Computed values

Within r2SCAN+rVV10 with HSE06 band edges, ZnRh2O4(100) (Fd-3m) contacted by BaNbO3(100) (Pm-3m) (remark: this method failed a lab check: a barrier's change between two metals on one substrate) is found to have a barrier height ΦBn of 0.849 eV and a barrier height ΦBp of 2.09 eV.

KPrTe2(10-11) (R-3m) contacted by CrB(010) (Cmcm), coincidence cell 2 was studied in r2SCAN+rVV10 with HSE06 band edges (remark: this method failed a lab check: a barrier's change between two metals on one substrate; 4f levels left out), where its barrier height ΦBn equals 0.523 eV and its barrier height ΦBp equals 1.08 eV.

Within r2SCAN+rVV10 with HSE06 band edges, AlGaAs2(112) (P-4m2) [zincblende (110)] contacted by Ta4AlC3(0001) (P63/mmc) (remark: this method failed a lab check: a barrier's change between two metals on one substrate) is found to have a barrier height ΦBn of 0.493 eV and a barrier height ΦBp of 1.26 eV.

ThS2(001) (Pnma) contacted by Ta(110) (Im-3m) was studied in r2SCAN+rVV10 with HSE06 band edges (remark: this method failed a lab check: a barrier's change between two metals on one substrate), where its barrier height ΦBn equals -0.285 eV and its barrier height ΦBp equals 1.93 eV.

Within r2SCAN+rVV10 with HSE06 band edges, OsAl2(001) (I4/mmm) contacted by Pt(100) (Fm-3m) (remark: this method failed a lab check: a barrier's change between two metals on one substrate) is found to have a barrier height ΦBn of 0.877 eV and a barrier height ΦBp of 0.157 eV.

C2/m CuAl(001) on Fm-3m NiO(100) was studied in r2SCAN+rVV10 with HSE06 band edges (remark: this method failed a lab check: a barrier's change between two metals on one substrate), where its barrier height ΦBn equals 1.81 eV and its barrier height ΦBp equals 2.82 eV.

Within r2SCAN+rVV10 with HSE06 band edges, Cu2ZnSiS4(110) (Pmn21) contacted by NbC(100) (Fm-3m) (remark: this method failed a lab check: a barrier's change between two metals on one substrate) is found to have a barrier height ΦBn of 1.64 eV and a barrier height ΦBp of 1.06 eV.

La2O3(110) (Ia-3) contacted by NbN(10-11) (P-6m2) was studied in r2SCAN+rVV10 with HSE06 band edges (remark: this method failed a lab check: a barrier's change between two metals on one substrate), where its barrier height ΦBn equals 0.599 eV and its barrier height ΦBp equals 4.31 eV.

Within r2SCAN+rVV10 with HSE06 band edges, Cmcm ZrSi2(001) on Pnma Ca2Ge(001) (remark: this method failed a lab check: a barrier's change between two metals on one substrate) is found to have a barrier height ΦBn of 0.495 eV and a barrier height ΦBp of 0.200 eV.

Within r2SCAN+rVV10 with HSE06 band edges, CdAs2(110) (I4122) contacted by Pt(111) (Fm-3m) (remark: this method failed a lab check: a barrier's change between two metals on one substrate) is found to have a barrier height ΦBn of 0.0109 eV and a barrier height ΦBp of 0.898 eV.

Na on AlP(110) was studied in r2SCAN with HSE06 band edges (remark: this method failed a lab check: a barrier's change between two contacts on one III–V crystal; this method failed a lab check: a barrier's change between two nitrides or other such compounds on Si or Ge), where its barrier height ΦBn equals 0.454 eV and its barrier height ΦBp equals 1.80 eV.

Within r2SCAN+rVV10 with HSE06 band edges, R-3m PdCoO2(01-12) on F-43m AlP(110) (remark: this method failed a lab check: a barrier's change between two metals on one substrate) is found to have a barrier height ΦBn of 1.03 eV and a barrier height ΦBp of 1.24 eV.

ScSi on AlAs(110) was studied in r2SCAN with HSE06 band edges (remark: this method failed a lab check: a barrier's change between two contacts on one III–V crystal; this method failed a lab check: a barrier's change between two nitrides or other such compounds on Si or Ge), where its barrier height ΦBn equals 0.766 eV and its barrier height ΦBp equals 1.23 eV.

Sr2Sn(101) (Pnma) contacted by RuO2(101) (P42/mnm) was studied in r2SCAN+rVV10 with HSE06 band edges (remark: this method failed a lab check: a barrier's change between two metals on one substrate), where its barrier height ΦBn equals 0.393 eV and its barrier height ΦBp equals 0.135 eV.

CuZn(110) deposited on X2 oxyorthosilicate-structured Y2SiO5(001) was studied in r2SCAN+rVV10 with HSE06 band edges, where its barrier height ΦBn equals 2.84 eV.

Within r2SCAN+rVV10 with HSE06 band edges, Sr3Sn2O7(100) (Cmcm) contacted by Al(110) (Fm-3m), coincidence cell 2 (remark: this method failed a lab check: a barrier's change between two metals on one substrate) is found to have a barrier height ΦBn of -0.209 eV and a barrier height ΦBp of 4.34 eV.